TlRbCO<sub>3</sub> (C2/m, #12) by DFT-r2SCAN → formation energy per atom -1.55 eV/atom
Zr<sub>2</sub>GeSi (Amm2, #38) by DFT-r2SCAN → formation energy per atom -0.91 eV/atom
NpInRb<sub>2</sub>Br<sub>6</sub> (P2<sub>1</sub>/c, #14) by r2SCAN+U → formation energy per atom -1.75 eV/atom
Tl<sub>2</sub>K<sub>6</sub>Sb<sub>3</sub> (C2/c, #15) by r2SCAN+rVV10 → formation energy per atom -0.52 eV/atom
ZnIrNi (C2/m, #12) by DFT-r2SCAN → formation energy per atom -0.16 eV/atom
ZnRh<sub>2</sub>Ba (R-3m, #166) by DFT-r2SCAN → formation energy per atom -0.36 eV/atom
Sc2TiZnO (P4/mmm) by DFT-r2SCAN → formation energy per atom -1.41 eV/atom
RhPtNiO<sub>6</sub> (P-31c, #163) by r2SCAN+U → formation energy per atom -0.77 eV/atom
NiP<sub>2</sub>S<sub>6</sub> (C2, #5) by r2SCAN+rVV10 → formation energy per atom -0.22 eV/atom
Pu<sub>3</sub>AgCs<sub>2</sub>O<sub>12</sub> (R-3m, #166) by DFT-r2SCAN → formation energy per atom -2.20 eV/atom
ZrY<sub>2</sub>Rb<sub>3</sub>S<sub>6</sub> (C2/m, #12) by r2SCAN+rVV10 → formation energy per atom -2.01 eV/atom
LuCs<sub>2</sub>P<sub>2</sub>S<sub>7</sub> (C2, #5) by r2SCAN+rVV10 → formation energy per atom -1.22 eV/atom
Pt<sub>3</sub>FeLa<sub>2</sub>As<sub>4</sub> (P-4m2, #115) by DFT-r2SCAN → formation energy per atom -0.94 eV/atom
SnIn<sub>2</sub>Ba<sub>8</sub> (Immm, #71) by DFT-r2SCAN → formation energy per atom -0.39 eV/atom
PdIr<sub>3</sub>Sc<sub>4</sub> (P4/mmm, #123) by DFT-r2SCAN → formation energy per atom -1.08 eV/atom
PtFe<sub>4</sub>W (F-43m, #216) by DFT-r2SCAN → formation energy per atom 0.00 eV/atom
RbK3ZnSb2 (P63/mmc) by r2SCAN+rVV10 → formation energy per atom -0.55 eV/atom
PuBi<sub>2</sub>Cs<sub>3</sub>Te<sub>6</sub> (C2/m, #12) by r2SCAN+rVV10 → formation energy per atom -0.98 eV/atom
SiAsCl (R3m, #160) by r2SCAN+rVV10 → formation energy per atom -0.65 eV/atom
Al<sub>12</sub>ZnY<sub>4</sub> (Im-3m, #229) by DFT-r2SCAN → formation energy per atom -0.40 eV/atom
Y2MgCrO6 (P-1) by r2SCAN+U → formation energy per atom -3.19 eV/atom
LaRhPdAl2 (P4/nmm) by DFT-r2SCAN → formation energy per atom -0.93 eV/atom
CaSc2MgZn4 (R-3m) by DFT-r2SCAN → formation energy per atom -0.25 eV/atom
Rb6HCl5 (C2/m) by r2SCAN+rVV10 → formation energy per atom -1.94 eV/atom
Sc2MgCu2Au2Al (P-4m2) by DFT-r2SCAN → formation energy per atom -0.54 eV/atom
AlZnPtNi (P4mm, #99) by DFT-r2SCAN → formation energy per atom -0.65 eV/atom
Pd<sub>2</sub>Ca<sub>3</sub>Ge<sub>3</sub> (Cmcm, #63) by DFT-r2SCAN → formation energy per atom -0.78 eV/atom
Cu<sub>3</sub>Ag<sub>4</sub>BaF<sub>12</sub> (Im-3, #204) by DFT-r2SCAN → formation energy per atom -1.84 eV/atom
Sc<sub>3</sub>CSb (Cmmm, #65) by DFT-r2SCAN → formation energy per atom -0.88 eV/atom
BaSn2Te3 (C2/c) by r2SCAN+rVV10 → formation energy per atom -0.83 eV/atom
Rh<sub>3</sub>ScSi<sub>2</sub> (Imma, #74) by DFT-r2SCAN → formation energy per atom -1.02 eV/atom
CuIr<sub>3</sub>Rh<sub>4</sub> (C2/m, #12) by DFT-r2SCAN → formation energy per atom -0.01 eV/atom